First-principles data

At the DFT-HSE06 level, tetragonal thallium indium ditelluride (I4/mcm) shows a complexity factor of the holes in HSE06 of 1.4, a hole mass in HSE06, in the lightest direction of 0.35 mₑ, a hole mass in HSE06, in the heaviest direction of 1.85 mₑ, a least vertical distance from the holes' band to the next, near its edge, in HSE06 of 0.47 eV, an assured complexity factor of the holes in HSE06 of 1.4 and an assured density-of-states mass of the holes in HSE06 of 0.60 mₑ.